First-principles data

We ran PBE on the (0001) surface of NaPa2As3 (space group P-3m1) (another cut) and found that its E_surf is 0.58 J/m².
When orthorhombic SnPbF8 (space group Cmmm) is calculated with r2SCAN+rVV10, the E_compound − E_competing phases is 14 meV atom⁻¹.
When orthorhombic ZnMg3O4 (space group Cmmm) is calculated with r2SCAN, the net magnetic moment μ is 0.00 μB/atom.
When monoclinic Cd3HgLi8Cl16 (space group Pm) is calculated with r2SCAN+rVV10, the E_compound − E_competing phases is 35 meV atom⁻¹.